SrHfO3 [P4mm]
functional: r2SCAN meta-GGA
5d-projected electron count per Hf site in the occupied bands: 1.8
centre of gravity of the occupied Hf 5d states with respect to the top of the valence band: -3.00 eV
2p-projected electron count per O site in the occupied bands: 5.1
centre of gravity of the occupied O 2p states with respect to the top of the valence band: -1.90 eV

Pt4PdLa7 [Cm]
functional: r2SCAN meta-GGA
enthalpy of formation: -0.99 eV atom⁻¹

RhNi2CoLa8 [P2/m]
functional: r2SCAN meta-GGA
La–Co nearest-neighbor distance: 2.70 angstrom
La–Ni nearest-neighbor distance: 2.75 angstrom
La–Rh nearest-neighbor distance: 2.83 angstrom

Ga4Ca3O9 [Cmm2]
functional: r2SCAN meta-GGA
4s-projected electron count per Ga site in the occupied bands: 0.5
centre of gravity of the occupied Ga 4s states with respect to the top of the valence band: -5.31 eV
4p-projected electron count per Ga site in the occupied bands: 0.8
centre of gravity of the occupied Ga 4p states with respect to the top of the valence band: -3.12 eV
2p-projected electron count per O site in the occupied bands: 5.1
centre of gravity of the occupied O 2p states with respect to the top of the valence band: -1.96 eV

AuNi2Se3 [P-3m1]
functional: r2SCAN meta-GGA
N(EF): 0.24 per eV per atom

AlCu2Ca2 [C2/c]
functional: r2SCAN meta-GGA
3d-projected electron count per Cu site in the occupied bands: 9.8
occupied Cu 3d band center relative to the Fermi level: -3.11 eV
3p-projected electron count per Al site in the occupied bands: 3.3
occupied Al 3p band center relative to the Fermi level: -1.97 eV

CuRuSb6 [C2/m]
functional: r2SCAN+rVV10
4d-projected electron count per Ru site in the occupied bands: 7.6
occupied Ru 4d band center relative to the Fermi level: -2.46 eV
3d-projected electron count per Cu site in the occupied bands: 9.7
occupied Cu 3d band center relative to the Fermi level: -4.02 eV
5s-projected electron count per Sb site in the occupied bands: 1.7
occupied Sb 5s band center relative to the Fermi level: -9.51 eV

Na2TiV2S6 [C2/m]
functional: HSE06 hybrid DFT
theoretical band gap Eg: 1.03 eV